formula & space group & case & method & result \\
\hline
LiTaRuSi & F-43m & - & PET-OMat-S (machine-learned potential) & B$_{0}$ 185 GPa \\
Cu2 Ga1 Ti1 & P4/mmm & - & r²SCAN & DOS within ~0.2 eV of E$_{F}$ 0.923 states/eV per atom; mean magnitude of the group velocity on the Fermi surface 3.395 10⁵ m/s; direction-averaged ω$_{p}$ 5.110 eV; ħω_p,ab 4.361 eV; Drude plasma frequency for light polarized along c 6.348 eV; ρ$_{0λ}$ averaged over transport directions 7.519 10⁻¹⁶ Ω m² \\
Cu3 In2 O6 Sc1 & P$\bar{3}$m1 & - & PET-MAD-S 1.6 (machine-learned potential) & lowest zone-center optical phonon frequency (negative if imaginary) 31.06 cm^-1; lattice thermal conductivity (κ$_{xx}$ + κ$_{yy}$ + κ$_{zz}$)/3 at room temperature 13.70 W m-1 K-1; κ$_{ph}$(300 K) perpendicular to the c axis 12.62 W m-1 K-1; lattice thermal conductivity in the c direction at room temperature 15.86 W m-1 K-1; average lattice thermal conductivity of the isotopically pure crystal at room temperature 13.95 W m-1 K-1 \\
Mo1 O12 Y6 & R$\bar{3}$ & uniaxial strain ∥ [11$\bar{2}$0]: +3% & r2SCAN+D3(BJ) & calculated electronic band gap 2.64 eV \\